We ran r2SCAN-D4/SMD//B3LYP-D4 with no outer waters on the aqueous conversion of [Co(C3H2O4)(H2O)4]⁺ (octahedral, singlet, ligand bound by 2 carboxyl O) to [Co(C3H3O4)(OH)(H2O)4]⁺ (octahedral, quintet, ligand bound by 1 carboxyl O, protonated at carboxyl O) (balanced by liquid water; ligand, in any protonation state: malonate) (remark: not checked against measurements) and found that its standard-state Gibbs free energy change (25 °C) is 45.8 kJ/mol.

When Au on S's site in free-standing monolayer 1T-SnS2 is calculated with r2SCAN+rVV10 with spin–orbit coupling (remark: such values missed their lab check), the (+1/0) CTL above the VBM is 1.58 eV, the (+1/0) CTL below the CBM is 0.37 eV and the charge-state transition energy E(+1/0) on the absolute vacuum scale is -5.53 eV.

We ran r2SCAN molecular dynamics on one impact of a neutral 25 eV Ar atom on bare Mo(110) (incident along the normal, on a line that passes 0.87 Å from Mo at the top and 0.84 Å from Mo 2.1 Å below the top, slab at 0 K) (remark: one trajectory, not a mean) and found that its maximum argon penetration past the outermost surface atom (negative if short of it) is -1.00 angstrom, its projectile–Mo distance of closest approach is 1.60 angstrom and its max. recoil KE of any Mo slab atom is 9.57 eV.

We ran ωB97M-V/C-PCM//B3LYP-D4 on aqueous-phase Si–N bond breaking by HF in silicon nitride modeled by the Si(NHSiH$_3$)$_3$-NH$_2$ cluster (associative attack at 1 molar etchant, with 3 more water molecules included explicitly) (remark: this method missed its lab check; ωB97M-V's Si-N barriers are far below those from measured etch rates) and found that its Δ‡G at 25 °C (greatest increase from the reactants or any preceding local minimum) is 24.3 kJ/mol and its log10 of the pseudo-first-order Eyring rate constant per bond in s⁻¹ at 25 °C and 1 mol/L etchant is 8.5.

We ran PBEsol on a 4-atom Mo cluster on TiN(111), with a full layer of O in the places of the next N (unreacted with the surface) (remark: the same calculation in r2SCAN+rVV10 missed its lab check; an idealized termination) and found that its energy of the heaped or upright form less the flat-lying form is -0.28 eV.

When (cyclopentadienyl)tris(dimethylamido)hafnium adsorbed on a full inhibitor layer of 1,2,4-triazole (bound by triazole → C2H3N3*; 2.7 per nm²), less one molecule per cell, on bare W(110) surface (in-plane cell area 1.48 nm²) is calculated with transition-state theory on r2SCAN+rVV10 (remark: not checked against measurements; with estimated vibrations), the activation energy for molecular desorption from the Arrhenius equation at 250 °C is 2.53 eV, the log10 A (s⁻¹), molecular desorption, 250 °C is 24.0, the log10 of the rate constant for non-dissociative desorption in s⁻¹ at 150 °C is -6.1, the log10 of the rate constant for non-dissociative desorption in s⁻¹ at 250 °C is -0.3 and the log10 of the rate constant for non-dissociative desorption in s⁻¹ at 350 °C is 3.6.

When the aqueous cleavage of the Si-Si bond of Si(OSiH3)3-SiH3 (a cluster model of silicon under its native oxide) by F⁻ (3 further explicit waters, etchant at 1 mol/L, associative path) is calculated with LC-ωPBE-D3(BJ)/SMD//B3LYP-D4 (remark: this method missed its lab check), the Δ‡G at 25 °C (greatest increase from the reactants or any preceding local minimum) is 83.3 kJ/mol and the log10 of the pseudo-first-order Eyring rate constant per bond in s⁻¹ at 25 °C and 1 mol/L etchant is -1.8.

When polar o-Hf$_{0.5}$Zr$_{0.5}$O$_2$ with 6.25% of the cations replaced by Al and 1.56% of the O sites left vacant as compensation (biaxially strained (0%) (001) film, one Hf$_{15}$Zr$_{15}$Al$_2$O$_{63}$ special quasi-random supercell, monodomain state, direction 1 the long axis and direction 3 the polar axis, with P measured from fluorite) is calculated with LDA (remark: not checked against measurements), the piezoelectric constant e$_{33}$ is -1.29 C/m², the piezoelectric constant e$_{31}$ is -1.05 C/m², the piezoelectric constant e$_{32}$ is -1.42 C/m², the piezoelectric constant e$_{15}$ is -0.16 C/m² and the piezoelectric constant e$_{24}$ is 0.96 C/m².

When 4H-SiC (P63mc) with a substitutional Sb concentration of 1.3×10²¹/cm³ (2.78% of C lattice sites) (neutral impurity under periodic boundary conditions, hexagonal-layer site surrounded by 4 Si, site-symmetry group 3m, cell held at the undoped r2SCAN lattice, without spin-orbit coupling) is calculated with LAK on r2SCAN geometries (remark: not checked against measurements; another form is close in energy, and other methods may prefer it), the host-core-aligned shift of the conduction band minimum (CBM) with doping is -0.249 eV, the spectral weight retained by the conduction band edge is 90 % and the Sb share of the CB edge is 5.6 %.

When GaMe3 adsorbed on α-quartz SiO2(0001) with 9.7 geminal silanols per nm² (adsorbed as the whole molecule, 0.70 per square nanometre) is calculated with r2SCAN+rVV10, the adsorbate charge state from Bader charge analysis (net charge, electron gain negative) is -0.01 e and the shift in the local vacuum level above the surface upon adsorption is 0.10 eV.

We ran r2SCAN on an O atom (bonded to 1 In, 1 Ga and 2 Zn; to 1 In, 1 Ga and 1 Zn without the defect; 3.53 Å from the defect) at an O vacancy (charge 0; the missing O was bonded to 2 In and 1 Ga; nearest metals In at 1.9 Å, In at 1.9 Å, Ga at 3.0 Å, In at 3.1 Å and Ga at 3.5 Å) in amorphous form of InGaZnO$_4$ (remark: not checked against measurements; a learned potential made the glass; with the core hole its sign may differ) and found that its initial-state O 1s core-level shift (CLS) from the mean O binding energy in the defect-free film is 0.18 eV and its O 1s binding energy shift in the initial-state approximation, relative to the same atom without the defect is 0.37 eV.

When a free pair of neutral fluorine and chlorine atoms (lowest electronic state located, positive if the negative end points away from Cl) is calculated with scalar-relativistic r2SCAN, the μ(R = 0.1 Å) is 3.26 D, the μ(R = 0.125 Å) is 2.73 D, the μ(R = 0.15 Å) is 2.26 D, the μ(R = 0.2 Å) is 1.65 D, the μ(R = 0.25 Å) is 1.35 D and the μ(R = 0.3 Å) is 1.21 D.

We ran ωB97M-V//r2SCAN+rVV10 on the reaction Al(C2H5)* + 2 F* → Al vacancy + AlF2(C2H5)(g) at a top Al atom (originally bonded to 3 F and 3 O) on fluorinated α-Al$_2$O$_3$(0001) with 10.2×10¹⁴ F/cm² (with surface reconstruction, 1.37 nm² surface cell) (remark: not checked against measurements; a state may be metastable; the starting site has a lower form; the surface has many rebuilt forms, and lower ones may exist) and found that its desorption energy (E$_{des}$) of the etch product is 4.56 eV.

We ran ωB97M-V/SMD//B3LYP-D4 on the second transition state in the aqueous oxidation of the Ge-Si bond of Ge(OH)3-SiH3 (a cluster model of SiGe) by HO2⁻ (3 further explicit waters, etchant at 1 mol/L, multistep oxidation; at this point: Ge-Si breaks) and found that its Ge-Si WBO (bond to leaving group) is 0.57, its IAO charge on the central Ge atom is 1.06 e and its charge of the departing Si atom in the intrinsic atomic orbital basis is 0.72 e.

We ran ωB97M-V//ωB97X-D3(BJ) on the gas-phase dissociative ionization e⁻ + SnCl2(NEt2) → SnCl(NEt2) + Cl⁺ + 2 e⁻ (remark: not checked against measurements) and found that its E$_{th}$ (thermochemical, 0 K) is 15.26 eV.

When wurtzite Ga$_{0.75}$Sc$_{0.25}$N with 25% Al on the cation sublattice (unstressed single-domain crystal, disorder represented by a single Ga$_{24}$Sc$_{12}$Al$_{12}$N$_{48}$ quasirandom cell) is calculated with r2SCAN+rVV10 (remark: not checked against measurements), the elastic constant C$_{11}$ is 312 GPa, the elastic constant C$_{12}$ is 145 GPa, the elastic constant C$_{13}$ is 123 GPa, the elastic constant C$_{33}$ is 264 GPa and the elastic constant C$_{44}$ is 88 GPa.